Calculated properties

| Crystal | Symmetry | Method | Result | experiment |
|---|---|---|---|---|
| B2 ZrIr | - | HSEsol | unit cell dimension a 3.264 Å | a = 3.318 Å (B2) |
| LiZnP (lithium zinc phosphide) | F-43m | r2SCAN0 | unit cell dimension a 5.706 Å | a = 5.76 Å (filled zincblende) |
| Ba6BiB3S12 | P21/c | MS2 | unit cell dimension a 12.975 Å; unit-cell parameter b 21.187 Å; unit cell dimension c 8.428 Å; ∠(a, c) 101.79 ° | - |
| Ru2VSi | Fm-3m | r2SCAN+D3 | unit cell dimension a 5.870 Å | - |